DFT results

- Nb4VC2N3 (P-6m2, No. 187): DFT-LDA density of states within about 0.2 eV of the Fermi level 0.504 states/eV per atom
- Fr2WOCl5 (I4mm): r²SCAN density of states within about 0.2 eV of the Fermi level 0.517 states/eV per atom
- Mn2FeGe (F-43m, No. 216): DFT-LDA (remark: doubtful) density of states within about 0.2 eV of the Fermi level 0.516 states/eV per atom, mean Fermi velocity 1.635 10⁵ m/s, spin polarisation near the Fermi level 77.15 %, largest spin moment on one atom 2.595 μB
- SrPtPb3 (I4mm, No. 107), at 5 GPa: HSE density of states within about 0.2 eV of the Fermi level 0.254 states/eV per atom
- CoAuIn3 (P3m1, No. 156), at 3 GPa: optB86b-vdW density of states within about 0.2 eV of the Fermi level 0.347 states/eV per atom
- Co2Sn3Pb (Fmm2, No. 42), at 8 GPa: DFT-LDA density of states within about 0.2 eV of the Fermi level 0.465 states/eV per atom
- CaNi2LiZn2 (P-3m1, No. 164): HSE density of states within about 0.2 eV of the Fermi level 0.370 states/eV per atom
- AlLaNi2As2 (P-3m1, No. 164): HISS density of states within about 0.2 eV of the Fermi level 0.065 states/eV per atom
- Heusler TiCu2In (Fm-3m): SCAN density of states within about 0.2 eV of the Fermi level 0.436 states/eV per atom, mean Fermi velocity 4.911 10⁵ m/s
- Zr3CuZn2 (P4/mmm): LDA (VWN) density of states within about 0.2 eV of the Fermi level 0.805 states/eV per atom
- HfNb2MoO6 (R3, No. 146): GGA-PBEsol (remark: doubtful: two programs disagree under PBEsol) density of states within about 0.2 eV of the Fermi level 0.282 states/eV per atom, largest spin moment on one atom 0.739 μB
- MgTlO6Cl (P312, No. 149): r²SCAN density of states within about 0.2 eV of the Fermi level 0.439 states/eV per atom
- BaPdAlSi2 (I-4m2, No. 119): DFT-LDA density of states within about 0.2 eV of the Fermi level 0.260 states/eV per atom
- ordered TiNiGe0.5Si0.5 (P4mm, No. 99): HSE density of states within about 0.2 eV of the Fermi level 0.305 states/eV per atom
- Ni7Ag (Fm-3m, No. 225): PBEsol+SOC density of states within about 0.2 eV of the Fermi level 1.531 states/eV per atom, largest spin moment on one atom 0.621 μB, largest orbital moment on one atom, in size 0.053 μB
- NbS2 (R-3m, No. 166), -1.5% biaxial strain in the (0001) plane: HSE06+D3(BJ) density of states within about 0.2 eV of the Fermi level 0.409 states/eV per atom, mean Fermi velocity 6.166 10⁵ m/s, energy relative to the unstrained cell 5.796 meV/atom, mean in-plane stress, positive in tension -3.484 GPa
- Sr2RhGa (R3m): r2SCAN+SOC density of states within about 0.2 eV of the Fermi level 0.676 states/eV per atom
- Ti2NbSn (Ama2): r²SCAN density of states within about 0.2 eV of the Fermi level 1.464 states/eV per atom
- BaAuIn3 (I4mm, No. 107), +1% biaxial strain in the (110) plane: r²SCAN density of states within about 0.2 eV of the Fermi level 0.379 states/eV per atom, energy relative to the unstrained cell 1.477 meV/atom, mean in-plane stress, positive in tension 0.799 GPa
- LuScIn (P4/nmm, No. 129), on the lattice of LaScIn: AM05 density of states within about 0.2 eV of the Fermi level 1.501 states/eV per atom
- SrCuPtSn2 (I-4m2): GGA-PBEsol density of states within about 0.2 eV of the Fermi level 0.470 states/eV per atom, Drude plasma energy (mean over directions) 5.392 eV, Drude plasma energy (in the basal plane) 5.296 eV, Drude plasma energy (along c) 5.578 eV, resistivity times mean free path, ρλ (mean over directions) 12.98 10⁻¹⁶ Ω m², resistivity times mean free path, ρλ (in the basal plane) 12.58 10⁻¹⁶ Ω m²
- Al2B2N2SbAs (Cm), on the lattice of Ga2B2N2SbAs: r2SCAN+SOC density of states within about 0.2 eV of the Fermi level 0.035 states/eV per atom
- In5N2P2As (R3m): rev-vdW-DF2 density of states within about 0.2 eV of the Fermi level 0.089 states/eV per atom
- SrIn3 (R-3m, No. 166): vdW-DF-cx (remark: doubtful: it relaxed to a cell whose proportions differ from the given one's by over 8%) density of states within about 0.2 eV of the Fermi level 0.350 states/eV per atom, mean Fermi velocity 7.629 10⁵ m/s
- VPd (P4/nmm, No. 129): HSE density of states within about 0.2 eV of the Fermi level 0.714 states/eV per atom
- SnPbGe4 (Imm2, No. 44): vdW-DF-cx density of states within about 0.2 eV of the Fermi level 0.158 states/eV per atom
- LaNi2PO (Cmcm): GGA-PBEsol density of states within about 0.2 eV of the Fermi level 0.468 states/eV per atom, shear modulus (Hill average) 78.39 GPa, Young's modulus (Hill average) 202.5 GPa, Poisson's ratio (Hill average) 0.292, longitudinal speed of sound in a polycrystal 5.946 km/s, transverse speed of sound in a polycrystal 3.225 km/s
- CrCuTe4 (P2/m, No. 10), on the lattice of CrAuTe4: r²SCAN density of states within about 0.2 eV of the Fermi level 0.250 states/eV per atom, spin polarisation near the Fermi level -5.60 %, largest spin moment on one atom 3.284 μB
- Sc3Si (P63/mmc): DFT-LDA density of states within about 0.2 eV of the Fermi level 1.576 states/eV per atom
- D022 VNi3, +0.75% biaxial strain in the (001) plane: TM density of states within about 0.2 eV of the Fermi level 0.638 states/eV per atom, mean Fermi velocity 2.762 10⁵ m/s, energy relative to the unstrained cell 1.176 meV/atom, mean in-plane stress, positive in tension 2.488 GPa
- Zr3B4 (Immm, No. 71), on the lattice of Ti3B4: r²SCAN density of states within about 0.2 eV of the Fermi level 0.370 states/eV per atom
- CaCuGeH (P4/nmm, No. 129): r²SCAN density of states within about 0.2 eV of the Fermi level 0.323 states/eV per atom